Calculated properties

Au3TaTe4 in P-43m, temperature: 900, carriers: electrons, doping: 19 by AMSET, without screening, in r2SCAN with spin-orbit coupling => mobility of electrons at 900 K by AMSET 3 cm²/(V s), Seebeck coefficient with 10¹⁹ electrons per cm³ at 900 K by AMSET -617 μV/K, peak power factor with electrons at 900 K by AMSET 15.5 μW/(cm K²)